Calculated properties

According to r2SCAN+rVV10, a coherently strained Fe film on fcc-Co(111) (1 ML) has a work function of 5.11 eV, a shortest distance from the first layer to substrate Co of 2.42 Å, a Bader charge per atom of the first layer of 0.06 e, a magnitude of the top layer's Hirshfeld spin moment per atom of 2.80 μB and a top layer's d-band centre relative to the Fermi level of -1.19 eV.
At the ωB97M-V//ωB97X-D3(BJ) level, gaseous SiCl3I (name: trichloroiodosilane) shows a I 5p share of the orbital emptied by vertical ionization of 90 %, a Cl 3p share of the orbital emptied by vertical ionization of 9 % and a root-mean-square radius of the orbital emptied by vertical ionization of 1.7 Å.
According to HSE06 hybrid DFT, a complex of a magnesium vacancy and a substitutional fluorine impurity at the oxygen site in periclase (MgO) (global-minimum configuration found for each charge state) (remark: not checked against measurements) has a transition level above valence band (0/-1) of 0.75 eV, a pressure coefficient of the transition level's height above the valence band (0/-1) of 4 meV/GPa and a pressure coefficient of the transition level's depth below the conduction band (0/-1) of 60 meV/GPa.
According to ωB97M-V//ωB97X-D3(BJ), the gas-phase dissociation InMe(NEt2)⁻ → InMe⁻ + NEt2 (remark: not checked against measurements) has a dissociation energy at 0 K of 2.53 eV.
According to rev-vdW-DF2, *TiI3 → *TiI2 + *I on the N/Ti-terminated TiN(100) facet (remark: the saddle has no imaginary mode on a rigid slab) has a Ti-I distance in the transition state (breaking bond) of 4.42 Å, a net Bader charge on the adsorbate in the transition state of -0.49 e and a zero-point correction to the forward barrier of -0.01 eV.
At the rev-vdW-DF2 with spin-orbit coupling level, a 3-layer stack of WS2 in AbA CaC AcA stacking (sites lettered from the bottom, anions in capitals) (remark: not checked against measurements) shows a mean electrostatic potential at layer 2's atoms minus layer 1's (from the bottom) of 67.6 mV and a mean electrostatic potential at layer 3's atoms minus layer 2's (from the bottom) of -8.2 mV.
At the RPBE//r2SCAN+rVV10 level, the reaction Si2H6(g) → Si2H5* + H* (dissociative adsorption) at the two atoms of one dimer (bare Si and bare Si) on clean Si(001)-(2×1) with one subsurface As atom just below the reaction site (surface supercell of 2.36 nm²) (remark: not checked against measurements) shows an adsorption energy before reaction (negative if bound) of 0.19 eV and a reaction energy (from the separated reactants to the product) of -1.44 eV.
According to rev-vdW-DF2, the reaction CH3CH(CH3)NCH2* → CH3CH(CH3)NCH* + H* on Al/Ni-terminated NiAl(110) has a C-H distance in the transition state (breaking bond) of 1.61 Å, a magnitude of the transition state's imaginary frequency (rigid slab) of 756 cm-1, a net Bader charge on the adsorbate in the transition state of -1.16 e and a zero-point correction to the forward barrier of -0.14 eV.
At the r2SCAN meta-GGA level, a Zn atom (bonded to 4 O; 2.67 Å from the defect) at interstitial H (charge +1; as a hydroxyl; nearest metals In at 2.5 Å, Zn at 2.5 Å, Zn at 2.7 Å, Zn at 2.7 Å and In at 2.7 Å) in amorphous InGaZnO4 (cooled at 270 K/ps) (remark: not checked against measurements; a learned potential made the glass; without the cell's charged background, about 0.2 eV higher per unit of positive charge; with the core hole its sign may differ) shows an initial-state Zn 1s binding-energy shift (relative to its element's mean in the defect-free film) of 0.09 eV and an initial-state Zn 1s binding-energy shift (relative to the same atom without the defect) of 0.03 eV.
At the CCSD(T)//ωB97X-D3(BJ) level, gaseous TiO(OH) (name: hydroxooxotitanium) (remark: not checked against measurements; a ground state's spin is unsure) shows an adiabatic electron affinity of 1.19 eV.
According to r2SCAN+rVV10 with HSE06 band edges, a tantalum interstitial in zinc-blende InSb (under the most favourable growth conditions for the dopant, Δμ_Ta = -0.11 eV relative to the elemental phase) (remark: an unsure finite-size correction; a lower state may be missing; the defect may not keep this charge in a larger cell; not checked against measurements) has a formation energy with Fermi level at valence band top (charge +4) of 3.41 eV.
At the transition-state theory on rev-vdW-DF2//r2SCAN+rVV10 level, H2 adsorbed on amorphous SiO2 with 4.1 OH per nm², carrying the product of O-H* + MoO2Br2 → O-MoO2Br* + HBr (1.45 nm² cell, gas at 10 Pa) (remark: not checked against measurements; one patch of a glass that a learned potential made; the slab has a lower form) shows a log10 of the equilibrium fractional coverage by the intact molecule, ignoring reactions (250 °C) of -7.3.